Simulation summary

With HSE06, we obtain for Na on Nb's site in ferroelectric LiNbO3 (R3c) (remark: a charge may not be stable; the host's gap is unsure) a (+2/+3) thermodynamic transition level above the valence band edge of 1.57 eV, a (+2/+3) thermodynamic transition level below the conduction band edge of 3.56 eV, a (+1/+2) thermodynamic transition level above the valence band edge of 1.63 eV, a (+1/+2) thermodynamic transition level below the conduction band edge of 3.50 eV, a (0/+1) thermodynamic transition level above the valence band edge of 1.78 eV and a (0/+1) thermodynamic transition level below the conduction band edge of 3.35 eV.

With r2SCAN, we obtain for an O atom (bonded to 2 In and 1 Ga; 2.88 Å from the defect) at an O vacancy holding one H (charge +1; as H on metal; the missing O was bonded to 3 In and 1 Zn; nearest metals In at 2.2 Å, In at 2.3 Å, Zn at 2.5 Å, In at 2.6 Å and Ga at 3.3 Å) in amorphous 4:1:1 indium-gallium-zinc oxide (remark: not checked against measurements; a learned potential made the glass; without the cell's charged background, about 0.2 eV higher per unit of positive charge; with the core hole its sign may differ) an initial-state O 1s core-level shift (CLS) from the mean O binding energy in the defect-free film of -0.39 eV and a ΔEB(O 1s, initial state) with respect to the same site in the defect-free cell of 0.17 eV.

Calculations on a Zn atom (neighbours O at 1.90, 1.94 and 2.01 Å; H at 1.80 Å; nearest metal Zn at 2.83 Å; 1.8 Å from the defect) at an O vacancy holding one H (charge +1; as H on metal; the missing O was bonded to 1 In and 3 Zn; nearest metals In at 2.0 Å, Zn at 2.1 Å, Zn at 2.3 Å, Zn at 3.1 Å and Zn at 3.2 Å) in amorphous In-Zn-O with In:Zn = 1:5 with r2SCAN (remark: such values missed their lab check; a learned potential made the glass) yield a C_Q(⁶⁷Zn) of -22.9 MHz and an electric-field-gradient (EFG) asymmetry η of 0.46.

With r2SCAN-D4//ωB97X-D3(BJ), we obtain for the gas-phase reaction (MeCp)Rh(1,3-chd) + CH3CH2OH → Rh(CH3CH2O)(1,3-chd) + MeCpH (MeCpH: 1-methylcyclopentadiene, chd: 1,3-cyclohexadiene) (remark: the same calculation in ωB97M-V missed its lab check on transition metals' reaction enthalpies) an enthalpy change of the reaction at 298 K of 153.4 kJ mol⁻¹.

Calculations on a regular Si-O bond near the SiO2/Si(001) interface (0.5 Å into the Si from interface 1, total charge 0, reaction: Si-O + H2O → Si-OH + H-O) with r2SCAN+rVV10 (remark: one path at one site in one model; not checked against measurements) yield an Ea (forward) of 1.49 eV, an activation energy of the reverse reaction of 0.76 eV and a reaction energy ΔEr (EFS − EIS) of 0.73 eV.

Calculations on a surface Rh atom (bonded to H and 9 Rh, and to C of the adsorbate; 0.1 Å above the adsorbate-free surface's top heavy atom; one of 2 alike) beside the adsorbed product of the step Me* → CH2* + H* (earlier: Me is adsorbed alone) on bare (111)-oriented rhodium surface (1.01 nm⁻² coverage) with r2SCAN on r2SCAN+rVV10 geometries (remark: the product may have lower forms) yield a ground-state QTAIM charge of Rh of 0.10 e, a q_Bader(Rh) with the core hole (hole charge included) of -0.03 e and an initial-state Rh 3d5/2 CLS range over like atoms (max − min) of 0.08 eV.

Calculations on a tantalum-on-aluminum substitution in alpha-aluminium oxide (spin state with total moment 3 μB for defect charge -1 and 2 μB for defect charge -2) with HSE06 yield a ΔQ (-1/-2) of 6.45 amu^½ Å and a largest atomic displacement between the -1 and -2 charge states of 1.10 Å.

With r2SCAN on r2SCAN+rVV10 geometries, we obtain for an m-ZrO2 (-111) slab in vacuum (P21/c, 6 cation layers) (H2O coverage of 2 per face, 1 Sr in place of Zr and 1 missing O per 44 Å² cell, dopants in the second cation plane from the surface) (remark: not checked against measurements) a solution energy with chemical potentials set by B1 SrO and m-ZrO2 of 1.284 eV per Sr.

Calculations on anatase TiO2 with 1 B for Ti and 1 interstitial H in 8 formula units (lowest arrangement found, stress-free, space group P1, the ideal anatase cell's axes a ≤ b) with r2SCAN+rVV10 (remark: this method missed its lab check; the cell is polar, so this may be a frozen ferroelectric's response) yield a fractional soft-mode contribution to ε_ion along c of 0.15.

With r2SCAN, we obtain for Re on Mo's site next to a vacancy of Mo in 2H-MoS2 (P63/mmc) (2H polytype, at the measured lattice, charge -1) a Mo Bader charge averaged over 2 atoms located 4.1 Å from the center of the defect of 1.23 e, a Bader effective charge of an individual Mo atom at a distance of 4.2 Å from the defect center of 1.34 e, a Bader effective charge of an individual Mo atom at a distance of 4.3 Å from the defect center of 1.27 e, a Bader effective charge of an individual Mo atom at a distance of 4.7 Å from the defect center of 1.24 e and a Bader effective charge of an individual Mo atom at a distance of 4.8 Å from the defect center of 1.33 e.

With optB86b-vdW on r2SCAN geometries, we obtain for Be solute in Pd2Si (dipalladium silicide) (P-62m, No. 189) (rich limits from the elemental reference phases or the onset of spontaneous vacancy formation, neglecting secondary compound phases) (remark: not checked against measurements) an equilibrium interstitial diffusion activation energy Q in the Pd-rich limit, measured from its lowest-energy site of 2.87 eV and an equilibrium interstitial diffusion activation energy Q in the Si-rich limit, measured from its lowest-energy site of 1.67 eV.

Calculations on ZnSe (F-43m) with Li on 6.25% of the Zn sites (1.4×10²¹ cm⁻³) (periodic array of neutral dopants, at the undoped r2SCAN lattice, no spin-orbit coupling) with LAK on r2SCAN geometries (remark: the same calculation in HSE06 missed its lab check) yield a shift of the absorption edge to higher energy of 0.525 eV, a hole optical mass of 0.788 m_e and an unscreened plasma energy ħω_p of 1.55 eV.

With r2SCAN, we obtain for Ti on La's site in hexagonal La2O3 (P-3m1) (net spin 0 μB at charge +1 and 1 μB at charge 0) (remark: this method missed its lab check) a (0/+1) thermodynamic transition level above the valence band edge of 3.61 eV and a (0/+1) thermodynamic transition level below the conduction band edge of 0.61 eV.

Calculations on a single Ni adatom on Ag(111) under 1.5% of biaxial tension with transition-state theory on r2SCAN+rVV10 (remark: not checked against measurements; only a scale, as the barrier is under 3 kT) yield a single-path hopping rate in the most favorable direction at 25 °C of 1.1e+11 s⁻¹, a single-path hopping rate in the most favorable direction at 100 °C of 2e+11 s⁻¹, a single-path hopping rate in the most favorable direction at 250 °C of 4e+11 s⁻¹ and a single-path hopping rate in the most favorable direction at 400 °C of 5.7e+11 s⁻¹.

With LAK on r2SCAN geometries, we obtain for an O atom (bonded to 3 Ga; 2.77 Å from the defect) at interstitial H (charge +1; as a hydroxyl; nearest metals Ga at 2.4 Å, Ga at 2.5 Å, Ga at 2.7 Å, Ga at 3.0 Å and Ga at 3.5 Å) in amorphous Ga2O3 (remark: such values missed their lab check; a learned potential made the glass; includes a lasting rearrangement of the glass) a NQCC C_Q for ¹⁷O of 4.37 MHz.

With r2SCAN+rVV10, we obtain for the reaction Si-O + HBr → Si-Br + H-O of one molecule with one Si-O bond in HfSiO4 (amorphous) (one representative bond, r = 1.63 Å, attacked atom Si (neighbors O ×4), leaving atom O (neighbors Si ×1, Hf ×1, bond angle 137°)) (remark: this method missed its lab check on reaction energies; a learned potential made the glass; other bonds change too; the search is unsure in glasses with a metal; the molecule splits at another bond first) a reaction free energy (25 °C, 1 bar of each gas) of 1.43 eV, a reaction free energy (400 °C, 1 bar of each gas) of 2.03 eV and a reaction free energy (900 °C, 1 bar of each gas) of 2.79 eV.

Calculations on one Kr atom in InGaZnO4 (amorphous) with r2SCAN on r2SCAN+rVV10 geometries (remark: not checked against measurements; a learned potential made the glass; in some cells the energy may include a settling of the glass) yield an incorporation energy at the lowest-energy site (relative to the isolated gas species, negative if bound, median of 5 supercells) of 2.10 eV.

Calculations on an In atom (with a share of the trapped electrons; neighbours O at 2.14, 2.16, 2.24 and 2.30 Å; nearest metal In at 2.91 Å; 1.85 Å from the defect) at an O vacancy with one H 3.4 Å away (charge -1; as H on metal; the missing O was bonded to 2 In, 1 Ga and 1 Zn; the metals nearest to the vacant site are In at 1.9 Å, In at 1.9 Å, In at 2.5 Å, Zn at 2.5 Å and Ga at 3.3 Å) in amorphous In-Ga-Zn oxide (In:Ga:Zn = 3:1:1) with r2SCAN (remark: such values missed their lab check, which had only other elements; a learned potential made the glass; metals trap two of the electrons, and in HSE06 such forms are almost never as stable as charge +1; the sign means little, as η is near 1) yield a ¹¹⁵In quadrupolar coupling constant C_Q of 197 MHz and an electric-field-gradient (EFG) asymmetry η of 0.90.

With r2SCAN, we obtain for Mn on the Sc site at the coincidence interface between Al3Sc(111) and Ti-terminated TiN(111) (solute replacing Sc, d = 1.3 Å from the interface plane, solute density 1/0.87 nm⁻², coincidence cell 1:4, twist 0°, ε(TiN) = -3.4%, -3.4%) (remark: not checked against measurements; an idealized interface, with no sites tried inside the TiN) a solute binding energy relative to a substitutional site in bulk Al3Sc, negative if bound of -0.88 eV.

With r2SCAN+rVV10//rev-vdW-DF2, we obtain for the loss of one H atom from adsorbed (CH3)3CNH2 to the Mo(110) surface, leaving (CH3)3CNH* and H*, at a C6H6 precoverage of 1.7 per nm² (surface cell area 1.75 nm²) (remark: the same calculation in rev-vdW-DF2 missed its lab check on clean surfaces' barriers) an ETS − EIS, with the adsorbed reactant as initial state of 0.70 eV.

With r2SCAN+rVV10, we obtain for an unsupported 6-cation-layer (010) slab cleaved from ferroelectric o-ZrO2 (Pca21) (polar axis c, 2×1 cell, bare, doped with 1 La for Zr and 1 interstitial H per 54 Å² cell, dopants in the middle layers) (remark: not checked against measurements; the doped film is only metastable) a site-averaged lanthanum effective coordination number of 7.7, an average nearest-neighbor bond length of La of 2.465 Å, a mean La Bader charge of 2.16 e, a nearest La–H separation of 4.63 Å and a bond-vector change averaged over bonds far from the dopants of 0.10 Å.

Calculations on the lithium–nitrogen complex (Li(i)–N(O)) in monoclinic hafnium dioxide (charge -1, spin 1/2, on the O site with 4 Hf at a mean 2.20 Å, about C1 symmetry, nucleus: Li with 3 O at 1.81 to 2.03 Å, 1 N at 2.04 Å and 6 Hf at 2.51 to 2.81 Å, part of the defect, 2.8 Å from the atom with the most spin) with r2SCAN on HSE06 geometries (remark: this charge is never the stable one) yield a ⁷Li isotropic hyperfine coupling constant of 43.6 MHz, a dipolar HFCC A_dip of ⁷Li (A∥ = A_iso + 2A_dip) of 3.22 MHz, an e²qQ/h for ⁷Li of -0.11 MHz and a net spin within the atom's Voronoi cell of 0.146 electrons.

With r2SCAN, we obtain for a Ga atom (neighbours O at 1.80, 1.86, 1.86 and 1.98 Å; nearest metal Ga at 2.99 Å; 2.76 Å from the defect) at an O vacancy (charge +2; the missing O was bonded to 2 Ga and 1 Zn; nearest metals Zn at 1.9 Å, Ga at 2.5 Å, Ga at 2.8 Å, Ga at 2.8 Å and Ga at 3.2 Å) in amorphous Ga-Zn-O with Ga:Zn = 2:1 (remark: not checked against measurements; a learned potential made the glass; without the cell's charged background, about 0.2 eV higher per unit of positive charge; with the core hole its sign may differ) an initial-state Ga 1s core-level shift (CLS) from the mean Ga binding energy in the defect-free film of 0.38 eV and a ΔEB(Ga 1s, initial state) with respect to the same site in the defect-free cell of 0.37 eV.

With HSE06-D3(BJ)//r2SCAN+rVV10 with a ωB97M-V cluster correction, we obtain for the etch step (*Ge)(*Si)(*SiH)GeH + HF(g) → (*Ge)(*SiH)GeHF + *SiH (HF breaking the Ge-Si back bond) on Si0.5Ge0.5(100)-(2×1), with one H on each dimer atom (at the Ge that starts bonded to H at 1.54, Si at 2.40, Si at 2.46 and Ge at 2.44 Å, whose 2.40 Å bond breaks, 1.22 nm² cell) (remark: not checked against measurements; one random arrangement of the alloy) a ΔE_ads prior to reaction (< 0 when bound) of -0.19 eV and an E(product) − E(separated reactants) of 0.26 eV.